Pt(111) (clean surface), surface Pt atom (bonded to 9 Pt, and to N and Hf of the adsorbate; 0.3 Å above the adsorbate-free surface's top heavy atom) beside the adsorbed product of the step Hf(NMe2)4 → Hf(NMe2)3* + NMe2*, adsorbate coverage of 0.94 per nm² / r2SCAN ΔSCF on r2SCAN+rVV10 geometries (remark: its lab check passed, but had no case like this; the program warned about the relaxation's electronic state; the product may have lower forms) / core-level Pt 4f7/2 binding energy (from the Fermi level, calibrated to one measured line): 71.33 eV / core-level Pt 4f7/2 binding-energy shift (relative to the substrate's own line): 0.27 eV / initial-state part of the Pt 4f7/2 shift (relative to the substrate's own line): 0.10 eV / final-state (screening) part of the Pt 4f7/2 shift (relative to the substrate's own line): 0.17 eV